- cotunnite-type CaH2 (space group Pnma), neutral H vacancy (4-fold site), 24-atom cell, Ca-rich: PW91 (remark: doubtful: it includes the strain energy of another functional's geometry) defect formation energy 0.43 eV
- NiAs-type SnCu, O_i^0, in the copper-rich limit, using a cell of 32 atoms: LDA defect formation energy -0.80 eV
- trigonal Pb2SnS3 (space group P-3m1, trigonal), V_S^0 (next to 6 Pb), pure-element reservoirs, 24-atom supercell: PBE defect formation energy 2.08 eV
- tetragonal ordered W0.75Mo0.25O3 (space group P4mm, tetragonal), V_W^0 (site 2 of 3), pure-element reservoirs, 32-atom supercell: WC (remark: doubtful: it includes the strain energy of another functional's geometry) defect formation energy 19.09 eV
- cubic MoTi (space group Pm-3m, cubic), V_Mo^0, in the molybdenum-rich limit, using a cell of 32 atoms: PBEsol defect formation energy 2.05 eV
- monoclinic ordered In0.4Ga0.6P0.6As0.4 (space group Cm, monoclinic), In_Ga^0 (next to 1 As and 3 P), pure-element reservoirs, 30-atom supercell: r2SCAN (remark: doubtful: it includes the strain energy of another functional's geometry) defect formation energy 0.08 eV
- YNbO4 (space group P21), neutral Y interstitial, 24-atom cell, from the pure elements: MACE-MPA-0 (machine-learned potential) defect formation energy 1.23 eV
- In2GaAs3 (space group P3m1), neutral As-on-Ga antisite, 24-atom cell, from the pure elements: LDA (remark: doubtful: it includes the strain energy of another functional's geometry) defect formation energy 1.49 eV